DFT results

Calculations on In2AgLiS4 in I-4 with PET-OMat-S (machine-learned potential) (remark: without LO-TO splitting) yield a top optical phonon of 336 cm⁻¹.

Calculations on ordered Na0.25Li0.75H2N in C2 with PET-MAD-S 1.6+D3(BJ) (machine-learned potential) (remark: without LO-TO splitting) yield a top optical phonon of 3498 cm⁻¹.

With GFN1-xTB (tight binding), we obtain for an atomically thin sheet of NbSe2 (ε_biax = -2.4% in plane) (remark: without LO-TO splitting) a top optical phonon of 284 cm⁻¹.

With PET-OMat-S (machine-learned potential), we obtain for Ni4GeSi3 in R3 (remark: without LO-TO splitting) a top optical phonon of 358 cm⁻¹.